DFT results

Calculations on FeCo3Zn4 [P4/mmm] (-1.5% biaxial strain in the (001) plane) with r²SCAN yield a cell length a of 2.576 Å, a unit-cell parameter c of 14.58 Å, a D$_{calc}$ of 8.481 g/cm3, a mean nearest-neighbor separation of 2.564 Å, a shortest center-to-vertex distance in the Zn coordination polyhedron of 2.559 Å and a d$_{max}$ from Zn to its first coordination shell of 2.619 Å.

With PET-OMat-S+D3(BJ) (machine-learned potential), we obtain for In$_2$GaTeSe$_2$ [Cm] (remark: without LO-TO splitting) an ω$_{max}$(Γ) of 248 cm^-1.

Calculations on Al6Se5S [P3m1] (-1.5% biaxial strain in the (0001) plane) with r2SCAN+D3(BJ) yield a directionally averaged hole effective mass (harmonic mean) of 0.543 mₑ, a total energy per atom referenced to zero strain of 4.555 meV atom⁻¹ and an average in-plane stress (tensile positive) of -2.019 GPa.

Calculations on Ti$_2$AsPSe$_8$ [C2/m] (under biaxial strain of -3.6% in the (001) plane) with r2SCAN+D3(BJ) yield a d$_{max}$ from Se to its first coordination shell of 2.626 Å and a (001) out-of-plane strain of 1.450 %.

With GGA-PBEsol, we obtain for ordered CuIn$_{0.5}$Ga$_{0.5}$O$_2$ [P$\bar{6}$m2] (remark: doubtful) a directionally averaged hole effective mass (harmonic mean) of 2.952 mₑ.

Calculations on Fe8Zn [I4/mmm] with vdW-DF2 yield a net spin moment of 1.95 μB/atom.

Calculations on V3WSi2C6 [P3m1] (P3m1 order with 8% unlike pairs) with rMS-RPBEl (remark: doubtful: it includes the strain energy of another functional's geometry) yield a formation energy of 0.19 eV/atom.

With evGW@r2SCAN, we obtain for Al4Se4TeS [Pmm2] a calculated bandgap of 4.13 eV.

Calculations on AgTeO$_3$ [P2$_1$/m] with r²SCAN yield a volume per atom of 13.8 A^3/atom.

Calculations on Mg$_3$Sc$_2$O$_6$ [R3m] with GGA-PBEsol yield a stiffness matrix element C13 of 79.86 GPa, a stiffness matrix element C33 of 210.7 GPa, a stiffness matrix element C44 of 55.76 GPa, a Poisson's ratio (Voigt–Reuss–Hill average) of 0.321, a longitudinal sound velocity v$_l$ (polycrystalline) of 8.162 km s⁻¹ and a transverse elastic wave velocity in the polycrystal of 4.190 km s⁻¹.

Calculations on Mg$_3$Pt$_3$Zn$_2$ [Immm] with GGA-PBEsol yield a volume per atom of 15.0 A^3/atom.

With GGA-PBEsol, we obtain for CuInSnTe$_4$ [Imma] a density of electronic states g(E) within roughly 0.4 eV on either side of the Fermi level of 0.476 states/eV per atom.